When the reaction [C5H9O2]* + HfCl4 → Cl* + [C5H9O2]HfCl3 at a full inhibitor layer of pivalic acid (bound by tBuCOOH + OH* → C5H9O2* + H2O; 2.8 per nm²) on amorphous SiO$_{2}$ surface bearing 4.1 OH groups per nm² (1.45 nm² supercell, gas pressure 10 Pa) is calculated with transition-state theory on optB88-vdW//r²SCAN+rVV10 (remark: not checked against measurements; a higher saddle may lie on the way; one patch of a glass that a learned potential made; the slab has a lower form; with estimated vibrations), the log10 of the net rate per site in s⁻¹, ignoring competing reactions (150 °C) is -0.7, the log10 of the net rate per site in s⁻¹, ignoring competing reactions (250 °C) is -0.4 and the log10 of the net rate per site in s⁻¹, ignoring competing reactions (350 °C) is -0.4.